Formula & Symmetry & System & Method & Remark & (+1/0) transition level above the bulk valence band maximum for the defect at the dislocation core [eV] & (0/-1) transition level above the bulk valence band maximum for the defect at the dislocation core [eV] \\
\hline
SiC & F-43m & interstitial Li at the C core of the 30° Shockley partial, Burgers vector 1/6⟨112⟩, line along ⟨110⟩, glide plane (111), core structure: glide set, with its core atoms paired along the line, one defect per 12.3 Å of line & r2SCAN & not checked against measurements & 1.07 & 1.14 \\